DFT results

Formula & Space group & Case & expt. & Functional & Remark & Result \\
\hline
Bi$_2$Pb$_2$Ba & R-3m & - & - & r2SCAN & - & volume 38.9 Å³ per atom \\
AgIn & Pnma & (210) surface & - & r2SCAN & - & work function 4.17 eV \\
Hf$_7$LuSr$_8$N$_{16}$ & C2/m & - & - & r²SCANh & - & net moment 0.00 μB per atom \\
chalcopyrite copper indium sulfide & I-42d & - & band gap = 1.5 eV (chalcopyrite), band gap = 1.53 eV (chalcopyrite, 300 K) & HSE06 & - & computed least direct gap 1.20 eV; computed band gap with spin-orbit coupling 1.18 eV \\
AgCu$_3$Ti & Pnma & non-spin-polarized & - & r2SCAN & - & density 8.53 g/cm³; cohesive energy 3.83 eV/atom; states at Fermi level 0.454 per eV per atom \\
Mg$_7$Li & P-6m2 & - & - & r2SCAN & - & share of the equilibrium shape on {0001} 21.3 % \\
CuYTe$_2$ & P3m1 & - & - & the study of doping limits (r²SCAN+rVV10, against HSE06's band edges) & - & p-type doping limit above the valence-band top -0.19 eV; n-type doping limit below the conduction-band bottom 0.93 eV; lower doping limit -0.19 eV \\
Pb3GeO5 & P21 & - & - & G0W0 with spin-orbit coupling & - & computed band gap 3.72 eV \\
MgHg4Te5 & I-4m2 & interstitial O & - & r²SCAN+rVV10 & - & binding energy of one added O atom 1.47 eV; volume that one added O atom takes up -7.8 Å³; change of the cell's net moment with one O atom added 0.00 μB \\
Hf$_7$N$_8$ & Fm-3m & - & - & r2SCAN & - & shear modulus 180 GPa; Young's modulus 436 GPa \\
(101) InCa$_2$ surface & Pnma & - & - & r2SCAN & - & work function 3.16 eV \\
(213) ZnCuAgGeTe$_4$ surface & I-4 & - & - & r²SCAN+rVV10 & - & surface energy 0.49 J/m² \\
Rb2MoSe4 & No. 62 & - & - & r²SCAN+rVV10 & - & shear modulus 10 GPa; Young's modulus 24 GPa \\
(01-12) ZrSr$_7$Si$_6$O$_{21}$ surface & R-3 & - & - & r2SCAN & - & surface energy 1.22 J/m² \\
Tc3FeGa4 & P4/mmm & - & - & r2SCAN & the magnetic order is undecided & net moment 0.72 μB per atom \\
Y2Te5O13 & P-1 & - & - & a search for surface states (r²SCAN) & - & computed reach of empty surface states into the gap 0.08 eV; computed reach of filled surface states into the gap 0.00 eV; computed part of the gap that surface states fill 0.08 eV \\
BiAsTe3 & P21/m & (10-1) surface & - & r²SCAN+rVV10 & - & surface energy 0.21 J/m² \\
Ta2WB2 & P4/mbm & (221) surface & - & r2SCAN & - & surface energy 3.74 J/m² \\
SnBeCu$_2$Te$_4$ & I-4 & - & - & r2SCAN & - & bulk modulus 54 GPa \\
Sc$_2$Ba$_3$O$_6$ & I4/mmm & - & - & r2SCAN & - & elongation of the equilibrium shape 1; flatness of the equilibrium shape 1.339; share of the equilibrium shape on its main form of face 39 %; mean surface energy of the equilibrium shape 0.73 J/m²; formation energy of a 5 nm particle -3.220 eV per atom; sphericity of the equilibrium shape 0.87 \\
Bi3SbTe6 & P21/m & (001) surface & - & r²SCAN+D4 & - & surface energy 0.22 J/m² \\
In$_8$Ag & I4/mmm & - & - & PBEsol & - & volume 24.2 Å³ per atom \\
MgSi & P2$_1$/m & nickel in an interstitial position & - & r2SCAN & - & binding energy of one added Ni atom 0.47 eV; volume that one added Ni atom takes up 10.0 Å³; change of the cell's net moment with one Ni atom added 0.00 μB \\
Al42C18ON18 & P31m & no spin & - & r2SCAN & - & volume 11.0 Å³ per atom \\